Simulation summary

GdMgNi4 (F-43m); DFT-r2SCAN; bulk modulus: 131 GPa
AlCuSSe (I2_12_12_1); DFT-r2SCAN; energy above the ground-state hull: 9 meV/atom; E_coh per atom: 4.10 eV per atom; mass per unit volume: 4.20 g/cc
IrMgNi14 (Amm2); DFT-r2SCAN; D(E_F): 1.11 per eV per atom
AgMgVO4 (I-4); DFT-r2SCAN; m_e* (∥ ab): 3.3 m₀; electron m* (∥ c): 2.1 m₀
CaCsF6Tl (Imma); DFT-r2SCAN; mean net atomic charge of Cs from Bader analysis: 0.95 e; mean net atomic charge of Tl from Bader analysis: 1.95 e; mean net atomic charge of Ca from Bader analysis: 1.68 e; mean net atomic charge of F from Bader analysis: -0.76 e
Ga3Ir2Ru (Cmmm); DFT-r2SCAN; bare Drude plasma energy: 5.85 eV; lowest bare plasma energy over all polarisations: 5.67 eV; energy of the lowest-lying plasmon: 19.83 eV; absorptance averaged over the solar spectrum in the opaque limit: 46 %; daylight transmission at 10 nm thickness: 32 %; hyperbolic bandwidth: 0.00 eV
Cs2Li3GaSe4 (Ibam); r2SCAN+rVV10; shortest Ga–Se bond length: 2.43 Å; shortest Li–Se bond length: 2.57 Å; shortest Cs–Se bond length: 3.70 Å
AlPd6Sn2 (P-62m); DFT-r2SCAN; shear modulus: 34.9 GPa; modulus of elasticity: 96.9 GPa; Poisson ratio (ν): 0.39; mass per unit volume: 10.3 g/cc; bulk modulus of elasticity: 133 GPa; universal anisotropy factor A_U: 3.9
Al12Cu7La2 (P-3); DFT-r2SCAN; real permittivity ε′ at 633 nm: -7.5; dielectric loss factor ε″ at 633 nm wavelength: 31
C3H6N2O2S (P2_1/c); r2SCAN+rVV10 shifted to the HSE06 gap; direct optical absorption onset E_onset at 1 μm⁻¹: 5.24 eV; calculated E_onset − E_g: 0.04 eV; direct optical absorption onset E_onset at 10 μm⁻¹: 5.30 eV; α_dir(589 nm): 0.00 per μm; ideal solar cell efficiency for a 0.5 μm thick absorber with direct absorption only: 0.0 %
Mn2RhSi (F-43m); DFT-r2SCAN; N_3d(E_F) of Mn in states/(eV·Mn atom): 0.80; N_4d(E_F) of Rh in states/(eV·Rh atom): 0.64; N_3p(E_F) of Si in states/(eV·Si atom): 0.43
CoSeI (Pmmn); r2SCAN+rVV10; imaginary part of the interband dielectric function at 3 eV: 8.1; imaginary part of the interband dielectric function at 5 eV: 2.9